Simulation summary

When Ca_Yb in cubic YbPdCu4 (#216) (substituted fraction x = 1/4) is calculated with HISS, the density of states N(E) averaged over approximately EF ± 0.4 eV is 0.225 states/eV per atom.
We ran rVV10 on a sheet of ScGeSe3 (Cmc21) (2 layers) (remark: doubtful) and found that its workfunction is 5.70 eV.
When the (110) surface of tetragonal LaCoPdSb2 (#129) (9.0 Å slab) is calculated with r²SCAN+rVV10, the calculated band gap Eg is 0.00 eV.
When the (0001) surface of Ag3InGa3 (P63/mmc) (4.7 Å film) is calculated with PET-OMat-S (machine-learned potential), the surface energy σ is 0.46 J/m².
When a neutral S vacancy (site 3 of 5) in a sheet of Pt3TeS5 (27-atom cell) is calculated with HSE06, the calculated largest Eg near the Fermi energy is 0.921 eV and the calculated HOMO-LUMO energy gap ΔEHL is 0.921 eV.
When NiAs-type AlP (#194) is calculated with r²SCAN+D3(BJ), the density of states N(E) averaged over approximately EF ± 0.4 eV is 0.136 states/eV per atom.
When orthorhombic Hf3Co4Ge2Si2 (#71) is calculated with HSE06 (remark: doubtful: it includes the strain energy of another functional's geometry), the formation energy per atom is -0.56 eV atom⁻¹.
We ran r²SCAN on Mg3Y3Pt2Al (P-62m) and found that its unit cell dimension a is 7.483 Å, its cell parameter along the c axis is 4.081 Å, its density ρ is 6.350 g cm⁻³, its nearest-neighbor distance averaged over all atoms is 2.879 Å and its separation of the closest pair of atoms is 2.783 Å.
We ran r²SCAN on a neutral In vacancy in Heusler TiCu2In (Fm-3m) (32-atom cell) and found that its density of states N(E) averaged over approximately EF ± 0.4 eV is 0.466 states/eV per atom.
When Zr_Nb in monoclinic K2TaNbO6 (#8) (substituted fraction x = 1/4) is calculated with N12 (remark: doubtful: the moment doesn't fit the electron count, so bands are partly filled on this k-mesh), the net spin magnetisation per cell is 0.729 μ_B and the highest spin moment of any atom is 0.044 μ_B.
We ran HSE06 on orthorhombic Cs2CdPb (#63) and found that its mean atomic volume is 49.1 Å³/atom.
When Sb_Ge in tetragonal Ni5SnGe (#123) (substituted fraction x = 1/4) is calculated with N12 (remark: doubtful: the average over energy may be far from the value at the Fermi level itself, and can even change the other way), the density of states N(E) averaged over approximately EF ± 0.4 eV is 0.412 states/eV per atom.